tetragonal Ba<sub>2</sub>Pt<sub>3</sub>AuSi<sub>4</sub> (P-4m2) | DFT (r2SCAN) | CIELAB lightness L*: 81 | colour parameter a*: -3 | color parameter b*: 13 | C*: 14
monoclinic C₃H₉AlCl₂OSi (P2₁/c) | r²SCAN+rVV10 | modulus of rigidity (G): 3.8 GPa | elastic modulus (E): 9.7 GPa | negative ratio of transverse to axial strain: 0.29 | volumetric mass density: 1.44 g/cc | bulk modulus B: 7.4 GPa | universal anisotropic index: 0.69
monoclinic LiPSeS<sub>2</sub> (C2/m) | r²SCAN with spin–orbit coupling | valence-band spin splitting: 0.00 meV | coefficient α of the SOC-induced valence-band spin splitting: 0.00 eV Å | conduction-electron spin splitting: 0.00 meV | spin-splitting coefficient α for conduction electrons: 0.00 eV Å
tetragonal BiInSnO<sub>6</sub> (P4<sub>2</sub>nm) | DFT (r2SCAN) | atomic volume: 12.9 Å3/atom
rhombohedral CsRbPdH<sub>2</sub> (R3m) | hybrid DFT (HSE06) | computed direct band gap: 2.86 eV | computed E<sub>g</sub> (with SOC): 2.66 eV
Cu2MnSnSe3S (Cm) | DFT (r2SCAN) | average QTAIM atomic volume of Cu: 15.0 Å³ | average QTAIM atomic volume of Mn: 15.1 Å³ | average QTAIM atomic volume of Sn: 21.1 Å³ | average QTAIM atomic volume of Se: 30.0 Å³ | average QTAIM atomic volume of S: 26.1 Å³
Cs4K3BaCl8 (R-3m) | r²SCAN+rVV10 | mean net atomic charge of Cs from Bader analysis: 0.77 e | mean net atomic charge of K from Bader analysis: 0.84 e | mean net atomic charge of Ba from Bader analysis: 1.48 e | mean net atomic charge of Cl from Bader analysis: -0.88 e
monoclinic FePtSb<sub>6</sub> (C2/m) | r²SCAN shifted to the HSE06 gap with spin–orbit coupling | computed energy difference ΔE (absorption onset minus band gap): 0.07 eV | threshold energy for direct absorption of 10 per micrometer: 1.44 eV | α<sub>dir</sub>(589 nm): 45 per μm | theoretical maximum power conversion efficiency of a 0.5 μm thick solar cell from direct absorption: 10.3 %
NiRh4Zn5 (P4/mmm) | DFT (r2SCAN) | 11 component of the elastic stiffness tensor in Voigt notation: 256 GPa | 12 component of the elastic stiffness tensor in Voigt notation: 158 GPa | 13 component of the elastic stiffness tensor in Voigt notation: 156 GPa | 33 component of the elastic stiffness tensor in Voigt notation: 262 GPa | 44 component of the elastic stiffness tensor in Voigt notation: 112 GPa | 66 component of the elastic stiffness tensor in Voigt notation: 115 GPa
orthorhombic RbInH<sub>2</sub> (Cmcm) | DFT (r2SCAN) | electron DOS mass m<sub>de</sub>: 0.30 m_e | N<sub>c</sub> at 300 K: 4e+18 cm^-3 | spacing of the two lowest CBs: 0.64 eV | m<sub>h</sub>*: 0.27 m_e | hole density-of-states effective mass: 2.2 m_e | hole effective density of states (Nv) at 300 K: 8.4e+19 cm^-3
rhombohedral RbHg₂UI₆ (R3̄) | r²SCAN+U | magnetic moment: 0.00 μB/atom
monoclinic FrFe<sub>2</sub>Br<sub>8</sub> (C2/m) | r²SCAN+U+rVV10 | atomic volume: 35.9 Å3/atom
tetragonal In<sub>10</sub>GaSn<sub>4</sub> (I4/m) | DFT (r2SCAN) | bare conduction-electron plasma energy E<sub>p</sub>: 5.27 eV | smallest eigenvalue of the unscreened plasma frequency tensor: 5.06 eV | lowest volume plasmon energy E<sub>p</sub>: 11.65 eV | LSPR quality factor −ε′/ε″ (λ = 633 nm): 0.71 | absorptance averaged over the solar spectrum in the opaque limit: 24 % | fraction of daylight transmitted by a 10-nm-thick film: 17 %
CrNi2Ir (I-4m2) | DFT (r2SCAN) | average QTAIM atomic volume of Cr: 9.2 Å³ | average QTAIM atomic volume of Ni: 10.7 Å³ | average QTAIM atomic volume of Ir: 17.1 Å³
hexagonal Mg<sub>5</sub>Zn<sub>4</sub> (P6<sub>3</sub>/mcm) | DFT (r2SCAN) | Mg–Zn nearest-neighbor distance: 2.74 Å | first-neighbor distance r(Mg–Mg): 2.86 Å
tetragonal PbAu<sub>2</sub>F<sub>8</sub> (I422) | DFT (r2SCAN) | computed band gap: 2.36 eV
monoclinic TlGeCl<sub>3</sub> (P2<sub>1</sub>/m) | r²SCAN+rVV10 | formation energy from the elements: -1.10 eV per atom
triclinic Ge<sub>11</sub>Si<sub>18</sub>P<sub>3</sub> (P1) | DFT (r2SCAN) | 24 component of the elastic stiffness tensor in Voigt notation: 7.9 GPa | 25 component of the elastic stiffness tensor in Voigt notation: -0.3 GPa | 26 component of the elastic stiffness tensor in Voigt notation: -7.6 GPa | 34 component of the elastic stiffness tensor in Voigt notation: 3.8 GPa | 35 component of the elastic stiffness tensor in Voigt notation: -9.6 GPa | 36 component of the elastic stiffness tensor in Voigt notation: 11.6 GPa
Mg4Bi (I4/m) | DFT (r2SCAN) | PDOS(E<sub>F</sub>) of bismuth 6s orbitals per eV per atom of Bi: 0.018 | PDOS(E<sub>F</sub>) of bismuth 6p orbitals per eV per atom of Bi: 0.25
orthorhombic LuRuGe (Pnma) | DFT (r2SCAN) | 44 component of the elastic stiffness tensor in Voigt notation: 54.5 GPa | 55 component of the elastic stiffness tensor in Voigt notation: 46.8 GPa | 66 component of the elastic stiffness tensor in Voigt notation: 65.4 GPa
monoclinic NaGd<sub>2</sub>TaO<sub>6</sub> (P2<sub>1</sub>/c) | DFT (r2SCAN) | magnitude of the Gd spin magnetic moment with spin-orbit coupling: 6.82 μB
orthorhombic NaGd<sub>2</sub>CuS<sub>4</sub> (Cmcm) | DFT (r2SCAN) | electron occupation of the 5d subshell per gadolinium atom: 1.9 | electron occupation of the 4f subshell per gadolinium atom: 7.1 | mean energy of the filled gadolinium 4f states measured from the valence band edge: -4.75 eV | electron occupation of the 3d subshell per copper atom: 9.7 | mean energy of the filled copper 3d states measured from the valence band edge: -1.81 eV | electron occupation of the 3p subshell per sulfur atom: 4.8
monoclinic K<sub>2</sub>CeMnO<sub>4</sub> (P2/m) | r²SCAN+U | electron occupation of the 3p subshell per potassium atom: 5.9 | mean energy of the filled potassium 3p states measured from the valence band edge: -13.49 eV | electron occupation of the 5d subshell per cerium atom: 1.5 | mean energy of the filled cerium 5d states measured from the valence band edge: -3.39 eV | electron occupation of the 4f subshell per cerium atom: 0.9 | mean energy of the filled cerium 4f states measured from the valence band edge: -1.86 eV
MgHf3N (Cmcm) | DFT (r2SCAN) | magnitude of the N quadrupole coupling constant: 0.451 MHz | position of the highest-frequency peak in the nitrogen NQR spectrum: 0.344 MHz